First-principles data

DFT-PBE run on lutetium nickel phosphide LuNi4P2 (P42/mnm) (remark: doubtful: it includes the strain energy of another functional's geometry) finished: ΔH_f = -0.81 eV per atom
PET-MAD-S 1.6+D3(BJ) (machine-learned potential) run on Al2Ga2P3As (Amm2) finished: ΔH_f = -0.59 eV per atom
PET-OMAD-S (machine-learned potential) run on chalcopyrite zinc tin phosphide (I-42d) finished: ΔH_f = -0.18 eV per atom; vs experimental value: formation enthalpy -86.6 kJ/mol
PBE+D3(BJ) run on TiSnSSe3 (Pm) finished: ΔH_f = -0.74 eV per atom
DFT-PBEsol run on intermetallic Ir2RuFe6Ni3 (Cmmm) finished: ΔH_f = 0.11 eV per atom
DFT-PBEsol run on intermetallic NbW3 (Cmmm) finished: ΔH_f = -0.05 eV per atom
DFT-PBE run on Nb2Mo2Se5S (Pm) finished: ΔH_f = -0.70 eV per atom
DFT (LDA) run on Zn4SnGeSi2N8 (P1) (remark: doubtful: it includes the strain energy of another functional's geometry) finished: ΔH_f = -0.70 eV per atom